Simulation summary

Compound  System  Theory  Remark  qB(reacting H, TS) from Bader charge analysis [e]  qB(reacting Hf, TS) from Bader charge analysis [e]
amorphous SiO2 with 4.1 OH per nm²  reaction O-H* + Hf(NO3)4 → O-Hf(NO3)3* + HNO3 at a full inhibitor layer of (dimethylamino)trimethylsilane (bound by SiMe3(NMe2) + H* → SiC3H9* + C2H7N; 2.8 per nm²), less one molecule per cell,, 1.45 nm² cell  r²SCAN+rVV10  one patch of a glass that a learned potential made; the slab has a lower form  0.65  2.72